TPSS predicts that tetragonal ordered PbS0.5Se0.5 [P4/mmm, #123] (+1% uniaxial strain along [001]) has an energy relative to the unstrained structure of 1.103 meV per atom and a uniaxial normal stress (compression negative) of 1.227 GPa.
PBE+D3(BJ) gives triclinic ordered Sb2Se0.5Te2.5 [P1, #1] (+1% biaxial strain in the (010) plane) (remark: doubtful: it relaxed to a cell whose proportions differ from the given one's by over 8%) an energy relative to the unstrained structure of 1.167 meV per atom and a mean biaxial stress (tension positive) of 0.599 GPa.
PBEsol gives a sheet of LuNbS6 (+3% uniaxial strain in its plane, at right angles to a shortest lattice vector) an energy relative to the unstrained structure of 4.920 meV per atom and a uniaxial membrane stress (negative in compression) of 2.438 N/m.
PBE+D3(BJ) gives Sn2S3Se [P3m1] (+1.5% shear strain between [11-20] and [1-100]) an energy relative to the unstrained structure of 0.711 meV per atom and a shear stress σs of 0.656 GPa.
non-SCC DFTB (tight binding) predicts that α-quartz SiO2 [P3121] (+1% uniaxial strain along [0001]) has an energy relative to the unstrained structure of 0.274 meV per atom and a uniaxial normal stress (compression negative) of 0.695 GPa.
PBEsol gives rhombohedral ordered RuGe0.25Si0.75 [R3, #146] (+1.5% biaxial strain in the (0001) plane, other dimensions held) an energy relative to the unstrained structure of 9.300 meV per atom and a mean biaxial stress (tension positive) of 7.231 GPa.
PBEsol predicts that trigonal Mo2Co2NiSi4 [P3m1, #156] (+3% biaxial strain in the (0001) plane, other dimensions held) has an energy relative to the unstrained structure of 30.91 meV per atom and a mean biaxial stress (tension positive) of 11.42 GPa.
Tersoff (force field) predicts that 4H-germanium (-4.5% biaxial strain in the (0001) plane) has an energy relative to the unstrained structure of 57.06 meV per atom and a mean biaxial stress (tension positive) of -9.524 GPa.
PET-OMat-S (machine-learned potential) gives orthorhombic MnFe2Pt4Ni5 [Pmm2, #25] (+3% uniaxial strain along [100]) an energy relative to the unstrained structure of 5.112 meV per atom and a uniaxial normal stress (compression negative) of 4.184 GPa.
MEAM (force field) predicts that orthorhombic CoFe [Cmm2, #35] (+1.5% biaxial strain in the (010) plane) has an energy relative to the unstrained structure of 6.180 meV per atom and a mean biaxial stress (tension positive) of 5.609 GPa.
MACE-MPA-0 (machine-learned potential) gives monoclinic ordered Sn0.5Si0.5O2 [P2_1, #4] (+0.8% biaxial strain in the (100) plane) an energy relative to the unstrained structure of 0.333 meV per atom and a mean biaxial stress (tension positive) of 0.373 GPa.
Stillinger-Weber (force field) gives 8H-zinc sulphide (-2% biaxial strain in the (0001) plane) an energy relative to the unstrained structure of 6.538 meV per atom and a mean biaxial stress (tension positive) of -3.067 GPa.